Q: What does B3LYP-D4/C-PCM with no outer waters give for aqueous [Sc(HO2)(H2O)5]²⁺ (distorted pentagonal bipyramidal, singlet, ligand bound by 1 O and 1 OH, protonated at coordinated O; ligand, in any protonation state: peroxide)?
A: The Sc–O(ligand) distance is 1.994 Å, the bond length from Sc to the ligand's OH is 2.188 Å, the length of the shortest Sc–OH₂ bond is 2.169 Å and the maximum Sc–O(water) bond length is 2.238 Å.